Computed values

Formula & Symmetry & System & Method & Remark & Result \\
\hline
YRu₃Si₂ & P6/mmm & biaxially strained by +1% in the (101̄0) plane & GGA-PBEsol & doubtful & D(E) averaged from about 0.2 eV below to about 0.2 eV above EF 0.955 states/eV per atom \\
TiTaCo4Ag2 & P-4m2 & - & TM & - & D(E) averaged from about 0.2 eV below to about 0.2 eV above EF 0.466 states/eV per atom; electron spin polarization in an energy window around EF -80.29 %; largest on-site spin moment 0.456 μ_B \\
InB₄NP₄ & R3m & cell parameters taken from GaB₄NP₄ & GGA-PBEsol & - & D(E) averaged from about 0.2 eV below to about 0.2 eV above EF 0.250 states/eV per atom \\
Sr3Ga2As4 & C2/m & -0.5% uniaxial strain along [010] & GGA-PBEsol & - & D(E) averaged from about 0.2 eV below to about 0.2 eV above EF 0.101 states/eV per atom; energy relative to the unstrained structure 0.181 meV/atom; uniaxial tensile stress (negative in compression) -0.366 GPa \\
CsCl-type VRu & - & - & BLYP & - & D(E) averaged from about 0.2 eV below to about 0.2 eV above EF 1.966 states/eV per atom; average vF 2.702 10⁵ m/s \\
PtIr₂Ge₄ & R3̄m & - & HISS & - & D(E) averaged from about 0.2 eV below to about 0.2 eV above EF 0.279 states/eV per atom \\
Co₃Pt₇ & C2/m & - & r2SCAN-L & - & D(E) averaged from about 0.2 eV below to about 0.2 eV above EF 1.022 states/eV per atom; electron spin polarization in an energy window around EF -33.60 %; largest on-site spin moment 1.988 μ_B \\
Ba₂SrRuO₆ & Fm3̄m & - & LDA+U & - & D(E) averaged from about 0.2 eV below to about 0.2 eV above EF 0.599 states/eV per atom; electron spin polarization in an energy window around EF 62.23 %; largest on-site spin moment 0.996 μ_B \\
Ni₃Co₄Al & P4/mmm & - & r²SCAN & - & D(E) averaged from about 0.2 eV below to about 0.2 eV above EF 0.787 states/eV per atom; electron spin polarization in an energy window around EF -67.90 %; largest on-site spin moment 1.851 μ_B \\
AgCu & P4/mmm & -2.25% uniaxial deformation along [110] & GGA-PBEsol & - & D(E) averaged from about 0.2 eV below to about 0.2 eV above EF 0.278 states/eV per atom; average vF 10.19 10⁵ m/s; energy relative to the unstrained structure 1.520 meV/atom; uniaxial tensile stress (negative in compression) -1.560 GPa \\
Zr₂Si & I4/mcm & +1.5% strain along [001], no Poisson relaxation & rMS-RPBEl & - & D(E) averaged from about 0.2 eV below to about 0.2 eV above EF 0.564 states/eV per atom; energy relative to the unstrained structure 3.235 meV/atom; uniaxial tensile stress (negative in compression) 3.448 GPa \\
L10 VIr & P4/mmm & - & PBEsol+SOC & - & D(E) averaged from about 0.2 eV below to about 0.2 eV above EF 1.104 states/eV per atom \\
TaSn₂Se₆ & C2/m & - & GGA-PBEsol & - & D(E) averaged from about 0.2 eV below to about 0.2 eV above EF 0.215 states/eV per atom \\
PdHF₆ & C2/m & - & rev-vdW-DF2 & doubtful: the average over energy may be far from the value at the Fermi level itself, and can even change the other way & D(E) averaged from about 0.2 eV below to about 0.2 eV above EF 0.790 states/eV per atom \\
Ru₅RhPt₂ & P3m1 & +0.75% uniaxial deformation along [112̄0] & r²SCAN & - & D(E) averaged from about 0.2 eV below to about 0.2 eV above EF 1.002 states/eV per atom; energy relative to the unstrained structure 0.929 meV/atom; uniaxial tensile stress (negative in compression) 2.993 GPa \\
Ba₂MnSO₆ & P4/mmm & - & r2SCAN+rVV10 & not the ground state & D(E) averaged from about 0.2 eV below to about 0.2 eV above EF 0.108 states/eV per atom; electron spin polarization in an energy window around EF 29.98 %; largest on-site spin moment 3.465 μ_B \\
ordered Pd₂In₀.₅Ga₂.₅ & Cm & under +6.75% shear between [010] and [100] & vdW-DF & - & D(E) averaged from about 0.2 eV below to about 0.2 eV above EF 0.283 states/eV per atom \\
Pt₂Ni₃Sn₄ & P3m1 & - & LDA & - & D(E) averaged from about 0.2 eV below to about 0.2 eV above EF 0.443 states/eV per atom \\
MnRu₃Al₂ & P4/mmm & - & LDA & not the ground state & D(E) averaged from about 0.2 eV below to about 0.2 eV above EF 0.679 states/eV per atom; electron spin polarization in an energy window around EF 35.81 %; largest on-site spin moment 2.252 μ_B; orbital magnetic moment μL of the most magnetic species 0.038 μ_B \\
Ba₂TiSnS₆ & P4mm & -2.4% equibiaxial strain in (001), other strain components zero & GGA-PBEsol & - & D(E) averaged from about 0.2 eV below to about 0.2 eV above EF 0.236 states/eV per atom \\
Co₂Ru₂Ni₃ & R3m & - & r²SCAN & - & D(E) averaged from about 0.2 eV below to about 0.2 eV above EF 1.216 states/eV per atom; electron spin polarization in an energy window around EF -45.40 %; largest on-site spin moment 1.946 μ_B \\
Ni₄In₅ & I4/mmm & - & GGA-PBEsol & - & D(E) averaged from about 0.2 eV below to about 0.2 eV above EF 0.575 states/eV per atom \\
Sc₃InO & Pm3̄m & - & vdW-DF2 & - & D(E) averaged from about 0.2 eV below to about 0.2 eV above EF 0.760 states/eV per atom; VRH shear modulus G 49.77 GPa; isotropic Young's modulus in the Voigt–Reuss–Hill (VRH) scheme 125.6 GPa; C11 148.0 GPa; C12 58.10 GPa; C44 53.29 GPa \\
TaPt₂Ni & I4̄m2 & - & HISS+SOC & - & D(E) averaged from about 0.2 eV below to about 0.2 eV above EF 0.240 states/eV per atom; average vF 7.085 10⁵ m/s; relative energy vs. the Pmmn polymorph 71.15 meV/atom \\
La₂IrRu₂Ni & C2/m & - & optPBE-vdW & - & D(E) averaged from about 0.2 eV below to about 0.2 eV above EF 0.868 states/eV per atom \\
TaCuAl & Imma & - & r²SCAN & doubtful: two programs disagree under PBEsol & D(E) averaged from about 0.2 eV below to about 0.2 eV above EF 0.487 states/eV per atom \\
gamma-TiCu & P4/nmm & +1.5% shear strain between [110] and [001] & HSE & - & D(E) averaged from about 0.2 eV below to about 0.2 eV above EF 0.435 states/eV per atom; average vF 4.719 10⁵ m/s; energy relative to the unstrained structure 0.937 meV/atom; shearing stress (τ) 1.266 GPa \\
Ru₇Cu & Fm3̄m & - & r²SCAN & - & D(E) averaged from about 0.2 eV below to about 0.2 eV above EF 1.250 states/eV per atom \\
TiPtGe & P4/nmm & +2.25% equibiaxial strain in (001), other strain components zero & r²SCAN & - & D(E) averaged from about 0.2 eV below to about 0.2 eV above EF 0.308 states/eV per atom; energy relative to the unstrained structure 16.72 meV/atom; mean biaxial stress (tension positive) 6.387 GPa \\
Fe5Co2Ni & Cmm2 & +2% uniaxial strain along [100], other dimensions held & GGA-PBEsol & - & D(E) averaged from about 0.2 eV below to about 0.2 eV above EF 1.133 states/eV per atom; electron spin polarization in an energy window around EF -39.28 %; largest on-site spin moment 2.441 μ_B; energy relative to the unstrained structure 2.824 meV/atom; uniaxial tensile stress (negative in compression) 4.450 GPa \\
Mn₂TiS₄ & Cm & biaxially strained by -0.8% in the (001) plane & WC & - & D(E) averaged from about 0.2 eV below to about 0.2 eV above EF 0.629 states/eV per atom; electron spin polarization in an energy window around EF -2.56 %; largest on-site spin moment 4.157 μ_B \\
Hf2Zr6ON & Fm-3m & - & GGA-PBEsol & - & D(E) averaged from about 0.2 eV below to about 0.2 eV above EF 0.765 states/eV per atom \\